Computed values

r2SCAN predicts that cubic BaF2 (space group No. 225) (CaF2 prototype, tensile axis ∥ [110], all other σ_ij = 0) (remark: past the first instability in r2SCAN) has a shortest Ba-F distance (among the unstrained crystal's neighbours, at the highest stress) of 2.59 Å, a longest Ba-F distance (among the unstrained crystal's neighbours, at the highest stress) of 3.09 Å, a shortest F-F distance (among the unstrained crystal's neighbours, at the highest stress) of 2.87 Å and a longest F-F distance (among the unstrained crystal's neighbours, at the highest stress) of 3.44 Å.